When SrIrB (space group Cmce) is calculated with DFT-r2SCAN, the interband imaginary permittivity ε″ at 3 eV is 8.1 and the interband imaginary permittivity ε″ at 5 eV is 4.6.
When tetragonal IrRuLaP$_{2}$ (space group P4/nmm) is calculated with DFT-r2SCAN, the La 5d PDOS per atom integrated over occupied states is 2.3, the occupied La 5d band center relative to the Fermi level is -3.21 eV, the La 4f PDOS per atom integrated over occupied states is 0.2, the occupied La 4f band center relative to the Fermi level is -2.15 eV, the Ru 4d PDOS per atom integrated over occupied states is 7.4 and the occupied Ru 4d band center relative to the Fermi level is -2.69 eV.
When orthorhombic Zn$_{2}$ScY$_{3}$ (space group Pmc2$_{1}$) is calculated with DFT-r2SCAN, the (ρλ)_max (worst transport axis) is 102 ×10⁻¹⁶ Ω m².
We ran DFT-r2SCAN on tetragonal BiPd$_{4}$SrAs$_{2}$ (space group P4/mmm) and found that its As 4s PDOS per atom integrated over occupied states is 1.7, its occupied As 4s band center relative to the Fermi level is -11.65 eV, its As 4p PDOS per atom integrated over occupied states is 3.8 and its occupied As 4p band center relative to the Fermi level is -3.86 eV.